r2SCAN+rVV10 run on Mo2NbSe4Te4Ti in Pm finished: mean bond length at the Se site for 3-fold coordination = 2.549 angstrom, mean bond length at the Te site for 3-fold coordination = 2.771 angstrom
DFT-HSE06 run on ordered KRhSe0.5S1.5 in Cm finished: mean bond length at the Se site for 3-fold coordination = 2.482 angstrom, mean bond length at the S site for 3-fold coordination = 2.413 angstrom
r2SCAN+rVV10 run on ordered Sc2Se0.5S1.5Te in Cm finished: mean bond length at the Se site for 3-fold coordination = 2.801 angstrom, mean bond length at the S site for 3-fold coordination = 2.584 angstrom
r2SCAN+D3(BJ) run on HfSe2Te4Zr2 in Cm finished: mean bond length at the Se site for 3-fold coordination = 2.682 angstrom
r2SCAN+rVV10 run on SnSb2TeSe3 in P1 finished: mean bond length at the Se site for 3-fold coordination = 2.912 angstrom
r2SCAN+rVV10 run on NbPt2Se3Te3 in Cm finished: mean bond length at the Se site for 3-fold coordination = 2.566 angstrom
r2SCAN+rVV10 run on NbPt2S2SeTe3 in Cm finished: mean bond length at the Se site for 3-fold coordination = 2.560 angstrom, mean bond length at the S site for 3-fold coordination = 2.443 angstrom